DFT results

## VCo2NiSi2 in P21/m, -1% uniaxial strain along [001]
LAK results
DOS within ~0.4 eV of E_F: 0.752 states/eV per atom

## TiW2MoS8 in P3m1, +1.5% uniaxial strain along [11-20]
optB88-vdW results
DOS within ~0.4 eV of E_F: 0.139 states/eV per atom
total energy per atom referenced to zero strain: 2.428 meV per atom
uniaxial normal stress (compression negative): 2.767 GPa

## TiZr2Ta5Si4 in Cmm2
GGA-PBEsol results
DOS within ~0.4 eV of E_F: 0.592 states/eV per atom

## V2MoS6 in P4_2/mnm, #136
r2SCAN+rVV10 results
DOS within ~0.4 eV of E_F: 0.706 states/eV per atom